When CsCl-type PdAl (-1.2% biaxial strain in the (001) plane) is calculated with HISS (remark: doubtful: the k-mesh, or the interpolation on it, may be too coarse; without LO-TO splitting), the top zone-centre optical mode is 238 cm^-1. When K2PdH6 (Fm-3m) is calculated with r2SCAN+D3(BJ)-ATM (remark: without LO-TO splitting), the top zone-centre optical mode is 1980 cm^-1.